DFT results

compound & space group & system & functional & result \\
\hline
wurtzite aluminum nitride & - & titanium-oxygen pair (TiAl–ON), charge -1, C1 symmetry, atom: the defect's O, with 3 Al and 1 Ti as neighbours & RPBE at r²SCAN's lattice & Einstein wavenumber ν̃_E in the stiffest direction with the remaining atoms held fixed 605 1/cm \\
4H-SiC & P63mc & P on C's site next to a vacancy of Si, 4H polytype, charge -3, C3v symmetry, atom: the defect's P, with 3 Si as neighbours & DFT (r2SCAN) & Einstein wavenumber ν̃_E in the stiffest direction with the remaining atoms held fixed 423 1/cm; Einstein-oscillator wavenumber ν̃_E for one atom vibrating along its second-stiffest axis in an otherwise rigid lattice 421 1/cm; Einstein wavenumber along the softest principal axis (all other atoms fixed) 327 1/cm \\